DFT results

crystal, case, method, Ti-N distance (center to ligand) [Å], smallest N-Ti-N angle [degrees], largest N-Ti-N angle [degrees]
gaseous Ti(NH2)4⁻, "doublet, anion of: tetraamidotitanium", ωB97X-D3(BJ), 2.003, 106, 117